Computed values

hexagonal InGaTe$_{2}$ in P$\bar{6}$m2, (0001) biaxial strain, ε = +0.8% by PBEsol+D3 -> total energy per atom referenced to zero strain 1.005 meV/atom, average in-plane stress (tensile positive) 0.619 GPa
orthorhombic Al$_{3}$B$_{4}$N$_{6}$P in Imm2, (100) biaxial strain, ε = +3% by MACE-MPA-0 (machine-learned potential) -> total energy per atom referenced to zero strain 23.45 meV/atom, average in-plane stress (tensile positive) 14.02 GPa
orthorhombic Cs$_{3}$Cl$_{2}$Br in Immm, uniaxially strained by -2.4% along [100] by PET-MAD-S 1.6 (machine-learned potential) -> total energy per atom referenced to zero strain 0.891 meV/atom, uniaxial normal stress (compression negative) -0.262 GPa
1T-HfSe2 in P-3m1, -4.5% biaxial strain in the (0001) plane by rev-vdW-DF2 -> total energy per atom referenced to zero strain 48.52 meV/atom, average in-plane stress (tensile positive) -7.010 GPa